Calculated properties

Cu$_{3}$Mn$_{5}$ (space group No. 139); MACE-MPA-0 (machine-learned potential) (remark: not the ground state); arithmetic mean of the Voigt and Reuss shear moduli 55.05 GPa; VRH-averaged elastic modulus E 142.3 GPa; elastic modulus C$_{11}$ 192.2 GPa; elastic modulus C$_{12}$ 37.39 GPa; elastic modulus C$_{13}$ 106.1 GPa; elastic modulus C$_{33}$ 155.6 GPa